DFT results

With r2SCAN meta-GGA, we obtain for V2RhAl2 [I4/mmm] an ωp of 3.95 eV, an rms electron group velocity at EF of 3.99 ×10⁵ m/s, a ρλ of 13.6 ×10⁻¹⁶ Ω m², a lowest plasma frequency ωp of 2.59 eV, a Drude plasma energy (maximum over directions) of 4.48 eV and a resistivity × MFP along the best axis of 10.8 ×10⁻¹⁶ Ω m².

Calculations on Na3U2NpN6 [C2/m] with r2SCAN meta-GGA yield an ωp of 0.63 eV, an rms electron group velocity at EF of 0.76 ×10⁵ m/s, a ρλ of 121 ×10⁻¹⁶ Ω m², a lowest plasma frequency ωp of 0.24 eV, a Drude plasma energy (maximum over directions) of 0.98 eV and a resistivity × MFP along the best axis of 60.7 ×10⁻¹⁶ Ω m².

With r2SCAN meta-GGA, we obtain for PrRu4Sb12 [Im-3] an ωp of 1.83 eV, an rms electron group velocity at EF of 2.37 ×10⁵ m/s and a ρλ of 39.0 ×10⁻¹⁶ Ω m².

Calculations on W2Rh3Zn [P4/mmm] with r2SCAN meta-GGA yield an ωp of 6.19 eV, an rms electron group velocity at EF of 6.57 ×10⁵ m/s, a ρλ of 8.66 ×10⁻¹⁶ Ω m², a lowest plasma frequency ωp of 5.26 eV, a Drude plasma energy (maximum over directions) of 6.61 eV and a resistivity × MFP along the best axis of 7.58 ×10⁻¹⁶ Ω m².

Calculations on NiGaGe [R-3m] with r2SCAN meta-GGA yield an ωp of 7.06 eV, an rms electron group velocity at EF of 9.56 ×10⁵ m/s, a ρλ of 9.77 ×10⁻¹⁶ Ω m², a lowest plasma frequency ωp of 6.76 eV, a Drude plasma energy (maximum over directions) of 7.20 eV and a resistivity × MFP along the best axis of 9.28 ×10⁻¹⁶ Ω m².

With r2SCAN meta-GGA, we obtain for TiWMnFe [F-43m] an ωp of 3.62 eV, an rms electron group velocity at EF of 3.40 ×10⁵ m/s and a ρλ of 13.5 ×10⁻¹⁶ Ω m².

Calculations on Mg13In3 [Amm2] with r2SCAN meta-GGA yield an ωp of 5.43 eV, an rms electron group velocity at EF of 8.45 ×10⁵ m/s, a ρλ of 15.1 ×10⁻¹⁶ Ω m², a lowest plasma frequency ωp of 5.13 eV, a Drude plasma energy (maximum over directions) of 5.67 eV and a resistivity × MFP along the best axis of 14.3 ×10⁻¹⁶ Ω m².

With r2SCAN meta-GGA, we obtain for Sr2ScCrAsO3 [P4/nmm] an ωp of 1.71 eV, an rms electron group velocity at EF of 2.84 ×10⁵ m/s, a ρλ of 50.5 ×10⁻¹⁶ Ω m², a lowest plasma frequency ωp of 0.09 eV, a Drude plasma energy (maximum over directions) of 2.09 eV and a resistivity × MFP along the best axis of 33.8 ×10⁻¹⁶ Ω m².

With r2SCAN meta-GGA, we obtain for SrCaPtAg [Amm2] an ωp of 4.09 eV, an rms electron group velocity at EF of 6.61 ×10⁵ m/s, a ρλ of 20.8 ×10⁻¹⁶ Ω m², a lowest plasma frequency ωp of 3.25 eV, a Drude plasma energy (maximum over directions) of 4.89 eV and a resistivity × MFP along the best axis of 15.6 ×10⁻¹⁶ Ω m².

With r2SCAN+rVV10, we obtain for Bi3Te2Se [P-3m1] an ωp of 0.46 eV, an rms electron group velocity at EF of 3.41 ×10⁵ m/s, a ρλ of 858 ×10⁻¹⁶ Ω m², a lowest plasma frequency ωp of 0.14 eV, a Drude plasma energy (maximum over directions) of 0.55 eV and a resistivity × MFP along the best axis of 597 ×10⁻¹⁶ Ω m².

With r2SCAN meta-GGA, we obtain for La4RuPd2 [C2/m] an ωp of 3.06 eV, an rms electron group velocity at EF of 3.97 ×10⁵ m/s, a ρλ of 21.8 ×10⁻¹⁶ Ω m², a lowest plasma frequency ωp of 2.83 eV, a Drude plasma energy (maximum over directions) of 3.29 eV and a resistivity × MFP along the best axis of 19.1 ×10⁻¹⁶ Ω m².

With r2SCAN+rVV10, we obtain for LaY2ScAs4 [P2/m] an ωp of 1.47 eV, an rms electron group velocity at EF of 5.02 ×10⁵ m/s, a ρλ of 118 ×10⁻¹⁶ Ω m², a lowest plasma frequency ωp of 1.38 eV, a Drude plasma energy (maximum over directions) of 1.64 eV and a resistivity × MFP along the best axis of 99.2 ×10⁻¹⁶ Ω m².

Calculations on CaCoNiB2 [I-4m2] with r2SCAN meta-GGA yield an ωp of 4.11 eV, an rms electron group velocity at EF of 4.92 ×10⁵ m/s, a ρλ of 15.1 ×10⁻¹⁶ Ω m², a lowest plasma frequency ωp of 3.78 eV, a Drude plasma energy (maximum over directions) of 4.69 eV and a resistivity × MFP along the best axis of 11.3 ×10⁻¹⁶ Ω m².

With r2SCAN meta-GGA, we obtain for NiPt3 [Pmm2] an ωp of 5.92 eV, an rms electron group velocity at EF of 4.10 ×10⁵ m/s, a ρλ of 6.79 ×10⁻¹⁶ Ω m², a lowest plasma frequency ωp of 4.68 eV, a Drude plasma energy (maximum over directions) of 7.04 eV and a resistivity × MFP along the best axis of 5.03 ×10⁻¹⁶ Ω m².

Calculations on Y4Cu3O4S4 [I-42m] with r2SCAN meta-GGA yield an ωp of 1.49 eV, an rms electron group velocity at EF of 1.83 ×10⁵ m/s, a ρλ of 42.4 ×10⁻¹⁶ Ω m², a lowest plasma frequency ωp of 0.84 eV, a Drude plasma energy (maximum over directions) of 1.73 eV and a resistivity × MFP along the best axis of 31.2 ×10⁻¹⁶ Ω m².

With r2SCAN meta-GGA, we obtain for La2ScIr4Sb3 [P-4m2] an ωp of 2.32 eV, an rms electron group velocity at EF of 2.89 ×10⁵ m/s, a ρλ of 29.2 ×10⁻¹⁶ Ω m², a lowest plasma frequency ωp of 2.26 eV, a Drude plasma energy (maximum over directions) of 2.35 eV and a resistivity × MFP along the best axis of 29.1 ×10⁻¹⁶ Ω m².

With r2SCAN+rVV10, we obtain for LaSb2 [P2_1/c] an ωp of 0.34 eV, an rms electron group velocity at EF of 2.30 ×10⁵ m/s, a lowest plasma frequency ωp of 0.29 eV, a Drude plasma energy (maximum over directions) of 0.38 eV and a resistivity × MFP along the best axis of 944 ×10⁻¹⁶ Ω m².

With r2SCAN meta-GGA, we obtain for Zr2Ti5NbCo2 [P4/mbm] an ωp of 3.00 eV, an rms electron group velocity at EF of 2.31 ×10⁵ m/s, a ρλ of 14.4 ×10⁻¹⁶ Ω m², a lowest plasma frequency ωp of 1.83 eV, a Drude plasma energy (maximum over directions) of 4.50 eV and a resistivity × MFP along the best axis of 7.33 ×10⁻¹⁶ Ω m².

Calculations on Ba2Fe2Ge2N [C2/m] with r2SCAN meta-GGA yield an ωp of 1.79 eV, an rms electron group velocity at EF of 2.55 ×10⁵ m/s, a ρλ of 46.2 ×10⁻¹⁶ Ω m², a lowest plasma frequency ωp of 1.05 eV, a Drude plasma energy (maximum over directions) of 2.45 eV and a resistivity × MFP along the best axis of 26.9 ×10⁻¹⁶ Ω m².

Calculations on Sr2Ca2Cu3GaO9 [Ima2] with r2SCAN meta-GGA yield an ωp of 2.60 eV, an rms electron group velocity at EF of 4.35 ×10⁵ m/s, a ρλ of 34.1 ×10⁻¹⁶ Ω m², a lowest plasma frequency ωp of 0.31 eV, a Drude plasma energy (maximum over directions) of 3.18 eV and a resistivity × MFP along the best axis of 23.0 ×10⁻¹⁶ Ω m².

With r2SCAN meta-GGA, we obtain for CrFe2Ir9 [P4/mmm] an ωp of 3.97 eV, an rms electron group velocity at EF of 3.01 ×10⁵ m/s, a ρλ of 10.9 ×10⁻¹⁶ Ω m², a lowest plasma frequency ωp of 3.07 eV, a Drude plasma energy (maximum over directions) of 4.35 eV and a resistivity × MFP along the best axis of 9.08 ×10⁻¹⁶ Ω m².

With r2SCAN meta-GGA, we obtain for AuSbAs [P2_13] an ωp of 4.58 eV, an rms electron group velocity at EF of 6.45 ×10⁵ m/s and a ρλ of 16.5 ×10⁻¹⁶ Ω m².

Calculations on Ni8GaGe2 [C2/m] with r2SCAN meta-GGA yield an ωp of 4.24 eV, an rms electron group velocity at EF of 3.29 ×10⁵ m/s, a ρλ of 9.83 ×10⁻¹⁶ Ω m², a lowest plasma frequency ωp of 4.03 eV, a Drude plasma energy (maximum over directions) of 4.50 eV and a resistivity × MFP along the best axis of 8.76 ×10⁻¹⁶ Ω m².

Calculations on NiPd7Pt4 [P-3m1] with r2SCAN meta-GGA yield an ωp of 6.10 eV, an rms electron group velocity at EF of 3.96 ×10⁵ m/s, a ρλ of 6.69 ×10⁻¹⁶ Ω m², a lowest plasma frequency ωp of 3.93 eV, a Drude plasma energy (maximum over directions) of 6.94 eV and a resistivity × MFP along the best axis of 5.14 ×10⁻¹⁶ Ω m².